| crystal | symmetry | theory | result |
|---|---|---|---|
| VCoNiSi3 | #160 | DFT (PBEsol) | volume 12.9 A^3/atom |
| CoCuAuAgSn4 | Cm | DFT (r2SCAN) | ΔEf 0.01 eV atom⁻¹ |
| SrPbSSe | #160 | hybrid DFT (HSE06) | theoretical band-gap energy 2.30 eV |
| K2AgBr7 | #139 | DFT-LDA | softest optical mode frequency at q = 0 (negative if unstable) -40.54 cm-1 |